HSE06+D3 predicts that monoclinic Al2 Ga2 In2 Se1 Te5 [Cm, no. 8] has an alloy formation enthalpy from the Cm parent compounds In2Ga4Te5Se and In2Al4Te5Se of 1.498 meV atom⁻¹.